DFT results

schreibersite (triiron phosphide), neutral V_Fe (next to 10 Fe and 4 P), supercell size: 32 atoms | DFT-PBEsol | mean outward relaxation of the nearest neighbours around the defect -0.026 Å | maximum displacement of a host atom from its unrelaxed position 0.096 Å